We ran DFT (r2SCAN) on a free-standing 2D crystal of Cl2 O2 Pb2 Sr1 (space group C2/m, no. 12) (thickness of 2 layers) and found that its VBM depth below vacuum is 6.25 eV.
When an antimony-for-molybdenum substitution in D019 MoCo<sub>3</sub> (space group P6<sub>3</sub>/mmc, no. 194) (on 1 of 6 sublattice sites) is calculated with PET-OMat-S (machine-learned potential), the substitution energy is 0.72 eV.
We ran hybrid DFT (HSE06) on Nb substituting for Ti (next to 8 Rh and 4 Ti) in Ti3IrRh2 (space group P4/mmm) (1 in 12) and found that its mean density of states in a window of roughly ±0.4 eV centred on E<sub>F</sub> is 0.639 states/eV per atom.
We ran DFT-PBEsol on the (110) surface of Ni2AgAl3 (space group P4/mmm) (8.1 Å film) and found that its theoretical bandgap energy is 0.00 eV.
When In1 S6 Ti3(11-20) (space group R-3, no. 148) (8.7 Å thick) is calculated with hybrid DFT (HSE06) (remark: doubtful), the mean density of states in a window of roughly ±0.2 eV centred on E<sub>F</sub> is 0.205 states/eV per atom.
When Sc2Pt2In (space group P4/mbm) is calculated with hybrid DFT (HSE06), the theoretical bandgap energy is 0.00 eV.
When a molybdenum-for-copper substitution in L11 PtCu (on 1 of 16 sublattice sites) is calculated with MACE-MPA-0 (machine-learned potential), the substitution energy is 0.49 eV.
We ran DFT-PBEsol on a neutral Ba vacancy in double perovskite Ba2CdWO6 (space group Fm-3m) (30-atom cell) (remark: doubtful: the moment doesn't fit the electron count, so bands are partly filled on this k-mesh) and found that its net spin magnetization integrated over the cell is 1.774 μ_B and its largest atomic spin magnetic moment is 0.210 μ_B.
We ran rev-vdW-DF2 on Pt3 S1 Se4 Te1 (space group Cm, no. 8) and found that its mean density of states in a window of roughly ±0.4 eV centred on E<sub>F</sub> is 0.278 states/eV per atom and its mixing enthalpy with respect to Cm Pt<sub>3</sub>TeS<sub>5</sub> and Cm Pt<sub>3</sub>TeSe<sub>5</sub> is 5.304 meV per atom.
When the (100) surface of CaRh2Si2 (space group I4/mmm) (6.1 Å film) is calculated with DFT-PBEsol (remark: doubtful), the mean density of states in a window of roughly ±0.2 eV centred on E<sub>F</sub> is 0.533 states/eV per atom.
We ran hybrid DFT (HSE06) on an iron-for-copper substitution in Ag1 Al3 Cu1 Pt1 (space group Pmm2, no. 25) (on 1 of 4 sublattice sites) and found that its mean density of states in a window of roughly ±0.4 eV centred on E<sub>F</sub> is 0.347 states/eV per atom, its spin polarization near E<sub>F</sub> is -0.95 %, its net spin magnetization integrated over the cell is 2.062 μ_B and its largest atomic spin magnetic moment is 2.614 μ_B.
We ran r²SCAN+SOC on Ag1 Lu1 Sn1(11-20) (space group P6<sub>3</sub>mc, no. 186) (9.2 Å thick) and found that its WF is 3.97 eV.
We ran MACE-MPA-0 (machine-learned potential) on As4 Ca3 P2 Sr3 (space group P-62m, no. 189) and found that its bulk elastic modulus is 47 GPa.
We ran DFT (r2SCAN) on gadolinium chromate(V) zircon(110) (10.1 Å thick) and found that its spin polarization near E<sub>F</sub> is 100 % and its largest atomic spin magnetic moment is 6.765 μ_B.
When VSe<sub>2</sub> (vanadium(IV) selenide) (space group P6<sub>3</sub>/mmc, no. 194) is calculated with DFT (LDA), the net spin moment is 0.14 μB/atom.
We ran DFT (r2SCAN) on Cu4 Fe1 S4 (space group I-42m, no. 121) and found that its mean density of states in a window of roughly ±0.4 eV centred on E<sub>F</sub> is 0.353 states/eV per atom, its spin polarization near E<sub>F</sub> is 61.97 % and its largest atomic spin magnetic moment is 3.273 μ_B.
We ran DFT (r2SCAN) on a neutral vacant zinc site (site 3 of 3) in As3 Cd1 Cs1 Zn3 (space group Pmm2, no. 25) (32-atom simulation cell) and found that its theoretical maximum bandgap in the neighbourhood of the Fermi energy is 0.473 eV and its theoretical energy gap between occupied and unoccupied states is 0.000 eV.
When a neutral zinc antisite on the cadmium site (site 1 of 3) in Cd3 Mg1 Te5 Zn1 (space group Cm, no. 8) (30-atom supercell, referenced to the pure elements) is calculated with PET-OMat-S+D3(BJ) (machine-learned potential), the E<sub>form</sub> is -0.06 eV.
When a neutral native bismuth interstitial in Bi2 In6 Ni1 (space group P31m, no. 157) (27-atom supercell, referenced to the pure elements) is calculated with BEEF-vdW (remark: doubtful: it includes the strain energy of another functional's geometry), the E<sub>form</sub> is 1.42 eV.
When A15 Mo<sub>3</sub>Pt is calculated with DFT (r2SCAN), the E<sub>form</sub> is -0.11 eV/atom.
When a neutral native selenium interstitial in spinel magnesium scandium selenide (28-atom supercell, referenced to the pure elements) is calculated with MACE-MPA-0 (machine-learned potential), the E<sub>form</sub> is 0.99 eV.
When Mg2AgInS4 (space group Cm) is calculated with hybrid DFT (HSE06), the atomic volume is 23.6 Å³ per atom.
When Ag1 Co2(10-10) (space group P-3m1, no. 164) (6.8 Å thick) is calculated with hybrid DFT (HSE06) (remark: doubtful: the cells may be in different spin or electronic states, so their differences needn't come from the stated change), the mean density of states in a window of roughly ±0.2 eV centred on E<sub>F</sub> is 0.305 states/eV per atom, the spin polarization near E<sub>F</sub> is -29.91 % and the largest atomic spin magnetic moment is 2.166 μ_B.
We ran vdW-DF-C09 on Ag1 In1 Zr2 (space group P4/mmm, no. 123) (remark: doubtful: it includes the strain energy of another functional's geometry) and found that its E<sub>form</sub> is -0.23 eV/atom.
We ran HISS on the (110) surface of Pt3Sn4 (space group C2/m) (8.0 Å film) and found that its WF is 4.76 eV.
We ran SOGGA on Co1 Ge2 Y1(001) (space group Cmcm, no. 63) (6.1 Å thick) and found that its WF is 4.18 eV.
When a free-standing 2D crystal of Hf2 Se6 Ta1 (space group R-3, no. 148) (thickness of 2 layers) is calculated with r²SCAN+D3(BJ), the mean density of states in a window of roughly ±0.2 eV centred on E<sub>F</sub> is 0.411 states/eV per atom.
We ran rVV10 on Ag8 Rh1(110) (space group I4/mmm, no. 139) (12.0 Å thick) and found that its WF is 4.61 eV.
We ran r²SCAN+rVV10 on C1 S2 Sc4 Se1 (space group I4/mmm, no. 139) and found that its atomic volume is 17.1 Å³ per atom.
We ran vdW-DF2 on La2SeSO2 (space group Cmc21) (remark: doubtful: it includes the strain energy of another functional's geometry) and found that its E<sub>form</sub> is -2.83 eV/atom.
We ran hybrid DFT (HSE06) on PdAu4Ag3 (space group I4/mmm) and found that its theoretical bandgap energy is 0.00 eV.
We ran hybrid DFT (HSE06) on a neutral vacant tungsten site (site 3 of 8) in ordered W<sub>0.6875</sub>Mo<sub>0.3125</sub> (space group Pm, no. 6) (32-atom simulation cell) and found that its mean density of states in a window of roughly ±0.4 eV centred on E<sub>F</sub> is 0.382 states/eV per atom.